formula  space group  method  result
Sr3PdSn3  C2/m  r2SCAN meta-GGA  bulk modulus 44 GPa
orthorhombic Cu2Zn  Cmcm  r2SCAN meta-GGA  nearest neighbours (Cu–Zn) 2.54 Å
AgCuF3  C2/c  r²SCAN+U  field gradient Vzz (Ag) -3.73 ×10²¹ V/m²; field gradient's asymmetry (Ag) 0.66; field gradient Vzz (Cu) -22.3 ×10²¹ V/m²; field gradient's asymmetry (Cu) 0.58; quadrupole coupling size (Cu) 119 MHz; highest NQR line (Cu) 62.5 MHz
orthorhombic Cs2Sn2O3  Pnma  r²SCAN+rVV10  gap slope with pressure 9.8 meV/GPa; calculated gap slope with log volume -0.14 eV; calculated least direct gap slope with log volume -0.28 eV; hydrostatic bulk modulus 13.8 GPa
monoclinic Rb4P2Se9  C2/c  HSE06 hybrid DFT  calculated least direct gap 2.38 eV; calculated band gap with spin-orbit coupling 2.37 eV
monoclinic FrLi5(BO3)2  C2/c  r2SCAN meta-GGA  hole mass (at 3° from the normal to the ab plane) 2.6 m_e; hole mass (along b) 4.9 m_e
orthorhombic Y2FeNi9  Cmmm  r2SCAN meta-GGA  formation energy -0.28 eV per atom
triclinic C17H20O3  P-1  r²SCAN + SOC  valence spin splitting 0.00 meV; valence spin splitting coefficient α 0.00 eV Å; conduction spin splitting 0.00 meV; conduction spin splitting coefficient α 0.00 eV Å
tetragonal Ba2CaO2F2  I4/mmm  HSE06 hybrid DFT  calculated least direct gap 4.28 eV; calculated band gap with spin-orbit coupling 4.27 eV
tetragonal MnNi2Rh5  I4/mmm  r2SCAN meta-GGA  magnetisation 0.071 T; spin polarisation at Fermi level 36 %
monoclinic CsKMnCl4  P21/m  r²SCAN+U+rVV10 shifted to the HSE06 gap  refractive index at long wavelengths 1.65; electronic permittivity 2.71; refractive index at 589 nm 1.67; birefringence at long wavelengths 0.014; birefringence at 589 nm 0.015; Abbe number 44
Ti3Cu4Si2  P-62m  r2SCAN meta-GGA  permittivity at 633 nm (ε1) -0.55; permittivity at 633 nm (ε2) 27
monoclinic Ca3PuHf2N6  C2/m  r2SCAN meta-GGA  net magnetic moment 0.33 μB per atom
tetragonal Ta4AlP  P4/mcc  r2SCAN meta-GGA  interband ε2 (0.5 eV) 79; interband ε2 (0.75 eV) 47; interband ε2 (1 eV) 33; interband ε2 (1.25 eV) 27; interband ε2 (1.5 eV) 27; interband ε2 (2 eV) 26
Ce2PtGa  Amm2  r2SCAN meta-GGA  electrons per atom (filled shells, Ga 4s) 1.2; band centre from the Fermi level (filled shells, Ga 4s) -6.13 eV; electrons per atom (filled shells, Ga 4p) 2.1; band centre from the Fermi level (filled shells, Ga 4p) -1.68 eV
monoclinic Ce2NbWN6  P21/c  r2SCAN meta-GGA  colour CIELAB (L*) 71; colour CIELAB (a*) -1; colour CIELAB (b*) 6; colour CIELAB (C*) 6
orthorhombic CaAl2  Imma  r2SCAN meta-GGA  mean Bader basin volume (Ca) 14.9 Å³; mean Bader basin volume (Al) 26.5 Å³
tetragonal Sr3Ca12La  P4/mmm  r2SCAN meta-GGA  formation energy 0.02 eV per atom
tetragonal Ti2Pd2InBi  I-42d  r2SCAN meta-GGA  electron density of states mass 2.0 m_e; effective density of conduction states at 300 K 7.2e+19 per cm³; distance to the next conduction band 0.00 eV; hole mass 1.4 m_e; hole density of states mass 4.0 m_e; effective density of valence states at 300 K 2e+20 per cm³
hexagonal GdNi5  P6/mmm  r2SCAN meta-GGA  interband ε2 (0.5 eV) 74; interband ε2 (0.75 eV) 47; interband ε2 (1 eV) 43; interband ε2 (1.25 eV) 34; interband ε2 (1.5 eV) 27; interband ε2 (2 eV) 24
orthorhombic V3PtC  Imma  r2SCAN meta-GGA  wavelength (dip in reflectance) 500 nm; reflectance (dip in reflectance) 50 %
rhombohedral YAgO2  R-3m  r2SCAN meta-GGA  bulk over shear modulus 3.74; longitudinal sound speed 5.22 km/s; transverse sound speed 2.32 km/s; mean sound speed 2.62 km/s; Debye temperature 306 K; minimum lattice thermal conductivity 0.85 W/(m K)
Ti4MnPt5  Pmmm  r2SCAN meta-GGA  field gradient Vzz (Mn) -1.49 ×10²¹ V/m²; field gradient's asymmetry (Mn) 0.45; quadrupole coupling size (Mn) 11.9 MHz; highest NQR line (Mn) 3.44 MHz
Li4PaHf3S8  R-3m  r2SCAN meta-GGA  mean Bader basin volume (Li) 3.6 Å³; mean Bader basin volume (Pa) 19.3 Å³; mean Bader basin volume (Hf) 13.4 Å³; mean Bader basin volume (S) 26.8 Å³